Calculations on Hf2ZrSSe5 in Cm ((001) in-plane biaxial strain of -2%) with HSE06+D3 yield a d_max from Hf to its first coordination shell of 2.652 Å and a strain perpendicular to the (001) plane of 0.683 %.
With DFT-PBEsol, we obtain for Y3RuNi2 in P4/mmm a second-order elastic constant C33 of 161.2 GPa, a second-order elastic constant C44 of 38.09 GPa, a polarization-averaged intraband plasma energy of 4.481 eV, an in-plane Drude plasma frequency of 4.000 eV, an unscreened plasma frequency along c of 5.314 eV and a directionally averaged resistivity–mean free path product of 13.28 10⁻¹⁶ Ω m².
With DFT-HSE06, we obtain for K3NaAg2Te3 in Amm2 a hole effective mass (harmonic mean over directions) of 0.308 m_e.
In the lab, unstrained Ba2OTe (P4/nmm) shows an optical gap of 3.0 eV (approximate value). Calculations on Ba2OTe in P4/nmm (lattice fixed to that of Sr2OTe) with DFT (LDA) yield a computed smallest direct gap of 1.303 eV.
With DFT-HSE06, we obtain for CaIrNiP2 in I-4m2 (remark: without LO-TO splitting) a highest-frequency Γ mode without LO–TO splitting of 345 cm-1.
With DFT-PBEsol, we obtain for ordered In0.75Al0.25Bi in P-43m a computed energy band gap of 0.00 eV.
Calculations on ordered Rb0.75K0.25I in Cmmm with WC yield a ΔEf of -1.64 eV per atom.
Calculations on ordered Cd0.25Zn0.5Hg0.25Se0.25Te0.75 in Cm with DFT-PBEsol yield a bulk modulus B of 48 GPa.
Calculations on gallium tantalate (GaTaO4) in Cmmm with DFT-r2SCAN yield a S-wave velocity of the polycrystalline material of 3.736 km s⁻¹ and a ΘD (elastic) of 558.6 K.
With mBEEF, we obtain for MgSbS2Br in C2/m a computed energy band gap of 2.15 eV.
Calculations on ordered SbSeI0.75Cl0.25 in Cm with MACE-MPA-0+D3(BJ) (machine-learned potential) yield a volume per atom of 30.9 Å^3/atom.
Calculations on PbHg4Se5 in I-4m2 with PBEsol+D3(BJ) (remark: doubtful: it includes the strain energy of another functional's geometry) yield a ΔEf of -0.16 eV per atom.
Calculations on ordered Ti0.2Hf0.8 in R-3m with DFT-PBEsol yield a volume per atom of 20.5 Å^3/atom.
With r2SCAN+D3(BJ), we obtain for ZnIn2GeO6 in R3 an effective mass of electrons of 0.22 m_e.
With DFT-PBEsol, we obtain for Ti3MoRh2 in P4/mmm (lattice fixed to that of Ti3MoCu2) an electron-phonon resistivity at 300 K of 22.4 μΩ·cm.
With DFT-PBEsol, we obtain for Ti3Mn3Ir2RhSn3 in Imm2 a ΔEf of -0.45 eV per atom.
Calculations on Ge5S3Te2 in C2/m with SevenNet-l3i5 (machine-learned potential) yield a ΔEf of -0.12 eV per atom.
Measurements on CuCN (orthorhombic, C2221) find a refractive index of 2.07 (at 589 nm, greatest principal value). Calculations on copper(I) cyanide (CuCN) in P6mm with HSE06+BSE yield a binding energy Eb of the lowest-energy direct exciton of 0.577 eV, an energy of the lowest optically active exciton of 2.772 eV and a refractive index n at 589 nm with electron-hole interaction of 2.471.
Calculations on RbHgScF6 in P312 (+2.4% strain along [11-20], no Poisson relaxation) with PET-OMat-S+D3(BJ) (machine-learned potential) yield an energy difference ΔE with respect to the unstrained lattice of 2.036 meV per atom and a uniaxial stress (tension positive) of 1.410 GPa.
Calculations on Na3La3S3Te2Se in Cm with DFT-r2SCAN yield a ΔEf of -1.95 eV per atom.
With DFT-HSE06, we obtain for Sr2CuS3 in Immm (remark: without LO-TO splitting) a highest-frequency Γ mode without LO–TO splitting of 322 cm-1.
With PET-OMAD-S (machine-learned potential), we obtain for Ru3CuAl2 in P3m1 a second-order elastic constant C44 of 57.27 GPa, a ν_VRH of 0.322, an isotropic aggregate VP of 5.798 km s⁻¹, a S-wave velocity of the polycrystalline material of 2.971 km s⁻¹ and a ΘD (elastic) of 415.3 K.
With HSEsol, we obtain for ScIrSi in P-62m a density of states within about 0.2 eV of the Fermi energy of 0.237 states/eV per atom.
Calculations on FrGaO2 in I-42d with HSE06+BSE yield a refractive index n at 589 nm with electron-hole interaction of 2.009.